Calculated properties

formula & symmetry & case & method & result \\
\hline
SnPb3Te4 & P4/mmm, no. 123 & interstitial C atom & r2SCAN+rVV10 & C–host binding energy for a single guest atom -3.98 eV; ΔV_rel(C_i) 13.4 Å³; change in total cell magnetisation on addition of one carbon atom 0.00 Bohr magnetons \\
Li12K3CsSi4O16 & I4/m, no. 87 & - & DFT-r2SCAN & calculated smallest direct band-gap energy E_g,dir 5.94 eV \\